Cu2MnSnSSe3 [Cm, no. 8]
functional: r²SCAN
lowest optical phonon at the zone centre (negative if imaginary): 57.95 cm⁻¹